First-principles data

With DFT (r2SCAN), we obtain for ordered Mg0.5Cd0.5S(11-20) (P3m1) (t_film = 8.2 Å) an E_vac − E_VBM of 6.6 eV.
Calculations on baddeleyite TiO2(100) (t_film = 4.7 Å) with DFT (PBEsol) yield an E_vac − E_VBM of 7.7 eV. Experimentally, TiO2 (phase not stated) has an ionisation energy of 7.3 eV.
With DFT (PBEsol), we obtain for anti-ThCr2Si2-type La2BiO2 a mean atomic volume of 23 Å^3/atom.
With hybrid DFT (HSE06), we obtain for Al2NP(11-20) (P3m1) (t_film = 7.0 Å) a calculated energy gap of 2.4 eV.
Calculations on a 2D slab of ZrPtSe2Te2 (Pm) (2-layer-thick film) with DFT-LDA yield a calculated energy gap of 0.0 eV.
With DFT (PBEsol), we obtain for the (100) surface of Pt2Si (I4/mmm) (3.9 Å film) a surface energy of 1.8 J/m^2.
With DFT (r2SCAN), we obtain for TiNiSi2(100) (Pmn2_1) (t_film = 7.6 Å) (remark: doubtful: it includes the strain energy of another functional's geometry) a surface energy of 1.5 J/m^2.
With PET-OMat-S (machine-learned potential), we obtain for the (101) surface of Bi2O2S (I4/mmm) (7.4 Å film) a surface energy of 0.3 J/m^2.